Relaxed structures from a DFT study of Ge on Y's site next to interstitial H in Y2O3 (Ia-3)

They can include metastable forms, forms that only their symmetry keeps from distorting, and reference structures, such as a clean host or a free molecule. Many lattices were held, and may come from another functional. Learned potentials proposed many of the starting structures, and made any amorphous part.

A supercell with the defect (1 Ge, 1 H, 48 O and 31 Y atoms, charge +2), relaxed in r2SCAN:
81
Lattice="0 10.6089 0 0 0 -10.6089 -10.6089 0 0" pbc="T T T"
Y -2.659 2.324 -10.602
Y -8.019 2.991 -10.598
H -5.438 8.045 -9.867
O -3.811 3.93 -9.551
O -9.127 6.705 -9.564
O -1.41 9.242 -9.562
O -6.05 8.74 -9.526
O -7.011 1.014 -9.183
O -1.048 1.499 -9.231
O -9.581 3.83 -9.24
O -4.294 6.827 -9.236
O -3.964 1.04 -9.123
O -6.696 4.161 -9.104
O -1.383 6.375 -9.106
O -8.995 9.635 -8.994
Y -10.602 7.94 -8.279
Y -5.308 2.626 -8.211
Y -2.305 -0.001 -7.962
Y -8.294 5.296 -7.961
Y -2.998 5.307 -7.956
Ge -7.886 0.02 -7.938
Y -0.004 2.675 -7.635
Y -5.282 7.951 -7.539
O -9.07 0.944 -6.947
O -1.373 4.252 -6.821
O -6.697 6.403 -6.789
O -7.025 9.473 -6.831
O -3.953 9.579 -6.782
O -4.242 3.837 -6.684
O -9.578 6.77 -6.685
O -1.046 9.113 -6.688
O -6.256 1.654 -6.522
O -1.431 1.374 -6.364
O -9.12 3.899 -6.369
O -3.825 6.697 -6.346
Y -5.3 0.091 -5.325
Y -7.92 2.343 -5.288
Y -2.645 2.995 -5.311
Y -5.309 5.305 -5.292
Y -0.017 5.289 -5.308
Y -8.022 7.607 -5.319
Y -2.657 8.308 -5.293
Y -0.002 10.582 -5.298
O -3.807 1.375 -4.271
O -1.499 6.687 -4.261
O -9.092 9.233 -4.276
O -6.808 3.948 -4.234
O -9.576 1.492 -3.973
O -6.378 6.842 -3.957
O -1.054 3.81 -3.932
O -4.278 9.135 -3.933
O -6.681 1.038 -3.788
O -3.937 4.261 -3.814
O -9.229 6.361 -3.836
O -1.365 9.578 -3.82
Y -5.311 2.66 -2.996
Y -0.015 7.951 -2.997
Y -8.302 0.009 -2.667
Y -2.999 0.003 -2.657
Y -7.628 5.305 -2.651
Y -2.326 5.308 -2.655
Y -0.011 2.658 -2.331
Y -5.314 7.963 -2.327
O -1.367 1.039 -1.485
O -9.229 4.248 -1.469
O -3.938 6.358 -1.48
O -6.702 9.578 -1.498
O -4.278 1.494 -1.37
O -1.049 6.805 -1.382
O -9.593 9.119 -1.353
O -6.377 3.763 -1.346
O -1.501 3.927 -1.054
O -6.803 6.667 -1.05
O -9.094 1.379 -1.048
O -3.831 9.254 -1.012
Y -7.995 8.258 -0.076
Y -5.298 0.026 -0.036
Y 0 0.048 -0.014
Y -5.301 5.248 -0.008
Y -0.025 5.309 -0.002
Y -2.628 7.626 -0.007

A supercell with the defect (1 Ge, 1 H, 48 O and 31 Y atoms, charge +2), relaxed in HSE06:
81
Lattice="0 10.6089 0 0 0 -10.6089 -10.6089 0 0" pbc="T T T"
Y -2.661 2.322 -10.601
Y -8.027 3.003 -10.605
H -5.437 8.037 -9.86
O -3.815 3.931 -9.552
O -9.133 6.705 -9.563
O -1.405 9.242 -9.559
O -6.047 8.733 -9.531
O -7.009 1.008 -9.169
O -1.05 1.498 -9.233
O -9.58 3.834 -9.24
O -4.291 6.827 -9.237
O -3.962 1.042 -9.124
O -6.699 4.159 -9.108
O -1.385 6.375 -9.108
O -8.995 9.63 -8.994
Y -10.605 7.936 -8.279
Y -5.309 2.628 -8.209
Y -2.298 -0.001 -7.961
Y -8.299 5.296 -7.96
Y -3.002 5.307 -7.957
Ge -7.892 0.013 -7.945
Y -0.005 2.677 -7.634
Y -5.283 7.951 -7.537
O -9.056 0.945 -6.95
O -1.375 4.251 -6.821
O -6.7 6.407 -6.784
O -7.018 9.485 -6.845
O -3.951 9.576 -6.78
O -4.237 3.845 -6.687
O -9.578 6.765 -6.684
O -1.048 9.116 -6.687
O -6.235 1.676 -6.503
O -1.423 1.374 -6.364
O -9.125 3.897 -6.371
O -3.833 6.7 -6.35
Y -5.293 0.103 -5.326
Y -7.913 2.341 -5.288
Y -2.646 2.999 -5.312
Y -5.309 5.304 -5.292
Y -0.02 5.287 -5.309
Y -8.029 7.594 -5.311
Y -2.659 8.31 -5.293
Y -0.001 10.579 -5.294
O -3.806 1.377 -4.268
O -1.496 6.686 -4.259
O -9.093 9.229 -4.273
O -6.805 3.948 -4.231
O -9.571 1.486 -3.971
O -6.378 6.838 -3.954
O -1.056 3.812 -3.933
O -4.274 9.137 -3.933
O -6.679 1.039 -3.789
O -3.936 4.259 -3.818
O -9.23 6.359 -3.838
O -1.365 9.575 -3.823
Y -5.311 2.66 -2.996
Y -0.017 7.95 -2.998
Y -8.301 0.009 -2.666
Y -3.001 0.002 -2.659
Y -7.624 5.304 -2.651
Y -2.324 5.307 -2.656
Y -0.013 2.658 -2.331
Y -5.313 7.963 -2.327
O -1.367 1.041 -1.484
O -9.229 4.248 -1.467
O -3.937 6.359 -1.479
O -6.699 9.577 -1.495
O -4.277 1.488 -1.369
O -1.051 6.803 -1.381
O -9.586 9.12 -1.354
O -6.377 3.766 -1.348
O -1.498 3.926 -1.055
O -6.803 6.666 -1.054
O -9.098 1.381 -1.048
O -3.83 9.252 -1.018
Y -7.993 8.256 -0.078
Y -5.288 0.016 -0.036
Y -0.004 0.049 -0.02
Y -5.301 5.247 -0.009
Y -0.028 5.31 -0.002
Y -2.628 7.622 -0.008

A supercell with the defect (1 Ge, 1 H, 48 O and 31 Y atoms, charge +2), relaxed in PBEsol:
81
Lattice="0 10.6089 0 0 0 -10.6089 -10.6089 0 0" pbc="T T T"
Y -2.661 2.318 -10.601
Y -8.027 3.005 -10.608
H -5.398 8 -9.836
O -3.818 3.932 -9.551
O -9.135 6.707 -9.562
O -1.406 9.241 -9.559
O -6.033 8.725 -9.533
O -6.995 1.015 -9.188
O -1.052 1.496 -9.232
O -9.58 3.837 -9.238
O -4.298 6.829 -9.241
O -3.958 1.044 -9.129
O -6.699 4.157 -9.114
O -1.388 6.379 -9.112
O -8.994 9.63 -8.997
Y -10.604 7.94 -8.283
Y -5.309 2.627 -8.218
Y -2.298 0 -7.961
Y -8.3 5.297 -7.96
Y -3.007 5.308 -7.957
Ge -7.879 0.026 -7.934
Y -0.009 2.679 -7.632
Y -5.288 7.956 -7.529
O -9.074 0.953 -6.939
O -1.381 4.254 -6.816
O -6.702 6.407 -6.778
O -7.014 9.469 -6.825
O -3.949 9.578 -6.774
O -4.242 3.841 -6.687
O -9.577 6.765 -6.686
O -1.051 9.12 -6.689
O -6.261 1.656 -6.523
O -1.428 1.378 -6.365
O -9.131 3.901 -6.372
O -3.833 6.698 -6.351
Y -5.296 0.1 -5.322
Y -7.92 2.342 -5.286
Y -2.647 3.003 -5.312
Y -5.31 5.305 -5.292
Y -0.02 5.291 -5.309
Y -8.029 7.595 -5.309
Y -2.659 8.314 -5.294
Y -0.005 10.581 -5.295
O -3.816 1.38 -4.269
O -1.491 6.69 -4.257
O -9.103 9.229 -4.27
O -6.799 3.946 -4.232
O -9.574 1.485 -3.97
O -1.058 3.817 -3.933
O -6.38 6.831 -3.95
O -4.274 9.141 -3.931
O -6.683 1.044 -3.793
O -3.934 4.259 -3.821
O -9.229 6.361 -3.841
O -1.368 9.577 -3.826
Y -5.311 2.66 -2.999
Y -0.016 7.953 -3
Y -8.306 0.01 -2.666
Y -3.005 0.003 -2.659
Y -7.621 5.306 -2.652
Y -2.319 5.308 -2.656
Y -0.014 2.659 -2.327
Y -5.312 7.962 -2.321
O -1.369 1.041 -1.479
O -9.228 4.248 -1.465
O -3.934 6.359 -1.475
O -6.7 9.577 -1.496
O -4.275 1.484 -1.372
O -6.381 3.774 -1.353
O -1.051 6.8 -1.382
O -9.584 9.123 -1.352
O -9.105 1.384 -1.053
O -1.493 3.926 -1.057
O -6.797 6.667 -1.055
O -3.83 9.25 -1.022
Y -7.985 8.261 -0.074
Y -5.288 0.012 -0.036
Y -0.002 0.049 -0.017
Y -5.302 5.245 -0.013
Y -0.026 5.312 -0.002
Y -2.625 7.622 -0.01

A supercell with the defect (1 Ge, 1 H, 48 O and 31 Y atoms, charge +2), relaxed in RPBE:
81
Lattice="0 10.6089 0 0 0 -10.6089 -10.6089 0 0" pbc="T T T"
Y -2.658 2.323 -10.602
Y -8.016 2.985 -10.595
H -5.423 8.037 -9.858
O -3.806 3.931 -9.556
O -9.12 6.701 -9.567
O -1.419 9.245 -9.565
O -6.044 8.741 -9.525
O -7.02 1.031 -9.216
O -1.047 1.507 -9.234
O -9.583 3.821 -9.241
O -4.292 6.828 -9.237
O -3.968 1.034 -9.118
O -6.692 4.165 -9.098
O -1.379 6.371 -9.098
O -9.001 9.633 -8.991
Y -10.6 7.943 -8.278
Y -5.309 2.625 -8.214
Y -2.308 -0.001 -7.962
Y -8.292 5.297 -7.96
Y -2.998 5.305 -7.957
Ge -7.876 0.036 -7.928
Y -0.01 2.679 -7.634
Y -5.281 7.948 -7.535
O -9.094 0.954 -6.943
O -1.375 4.26 -6.824
O -6.694 6.396 -6.793
O -7.029 9.455 -6.807
O -3.955 9.583 -6.788
O -4.252 3.822 -6.679
O -9.58 6.78 -6.681
O -1.046 9.108 -6.685
O -6.289 1.628 -6.548
O -1.446 1.373 -6.359
O -9.119 3.907 -6.365
O -3.818 6.691 -6.342
Y -5.305 0.085 -5.325
Y -7.928 2.345 -5.287
Y -2.646 2.996 -5.309
Y -5.31 5.306 -5.289
Y -0.016 5.293 -5.307
Y -8.019 7.613 -5.32
Y -2.657 8.308 -5.293
Y -0.007 10.583 -5.297
O -3.809 1.371 -4.282
O -1.503 6.686 -4.263
O -9.087 9.239 -4.28
O -6.813 3.95 -4.24
O -9.583 1.5 -3.976
O -6.372 6.85 -3.96
O -1.049 3.806 -3.934
O -4.285 9.127 -3.939
O -6.68 1.036 -3.787
O -3.939 4.265 -3.806
O -9.229 6.36 -3.828
O -1.365 9.583 -3.813
Y -5.312 2.66 -2.996
Y -0.014 7.952 -2.996
Y -8.302 0.01 -2.667
Y -2.999 0.003 -2.66
Y -2.324 5.309 -2.654
Y -7.629 5.306 -2.65
Y -0.01 2.659 -2.33
Y -5.313 7.962 -2.326
O -1.364 1.033 -1.492
O -9.228 4.251 -1.474
O -3.938 6.355 -1.486
O -6.698 9.584 -1.508
O -4.28 1.501 -1.371
O -1.043 6.812 -1.377
O -6.372 3.753 -1.342
O -9.595 9.112 -1.349
O -9.088 1.376 -1.046
O -1.505 3.93 -1.048
O -6.809 6.662 -1.047
O -3.821 9.259 -1.013
Y -7.994 8.259 -0.074
Y -5.298 0.029 -0.043
Y 0.001 0.049 -0.012
Y -5.3 5.245 -0.011
Y -0.022 5.309 -0.001
Y -2.625 7.628 -0.006
